First-principles data

elementary step SiH2N(C(CH3)(NCH3))(CH3)* → SiH2* + Me-amd* on CsCl-structured RuSi(110) with mixed Ru/Si termination, Me-amd: N,N'-dimethylacetamidinate / rev-vdW-DF2 / N–Si distance in the transition state, breaking bond: 2.67 Å / imaginary frequency of the transition state (magnitude, rigid slab): 98 cm⁻¹ / net atomic Bader charges summed over the adsorbate in the transition state: -0.30 e / ΔZPE‡ (forward): -0.05 eV
Al1 N1, V_N defect, q = +1 / r²SCAN (remark: such values missed their lab check) / nitrogen 1s initial-state chemical shift in binding energy, referenced to the perfect lattice and averaged over the 8 atoms in the lower-valued of 2 distinct sets lying 3.1 Å from the centre of the defect: 0.62 eV / N 1s BE(defective) − BE(pristine), initial state only, 3-atom mean for the higher-valued of 2 kinds of site at 3.1 Å from the defect centre: 0.68 eV
β-Si3N4 (P63/m), Pd_Si defect, total spin moment of 3 μB in the -1 charge state and 2 μB in the -2 charge state / HSE06 (remark: the spin is unsure) / configuration-coordinate difference ΔQ between the q = -1 and q = -2 equilibrium geometries: 2.23 amu^½ Å / maximum atomic displacement between charge states -1 and -2: 0.18 Å
amorphous SiO2 with 4.1 Si-CH3 per nm², etch step (*O)2Si(CH3)2 + HF(g) + HF(g) → (*O)SiF(CH3)2 + *OH + HF(g) (HF breaking the Si-O back bond, with a second HF as the proton's relay), at the Si that starts bonded to O at 1.64, O at 1.65, C at 1.84 and C at 1.85 Å, whose 1.65 Å bond breaks, 1.45 nm² cell / HSE06-D3(BJ)//r²SCAN+rVV10 (remark: may include the release of crowding strain; one patch of a glass that a learned potential made; one site of one small amorphous model) / calculated gap between the highest occupied and lowest unoccupied levels of the thin slab, surface states included, after the step and loss of any gaseous product: 6.91 eV / vacuum-referenced energy of the slab's highest occupied state after reaction and desorption of any volatile product: -8.02 eV / lowest unoccupied energy level of the slab relative to vacuum after the reaction step and removal of any gaseous product: -1.11 eV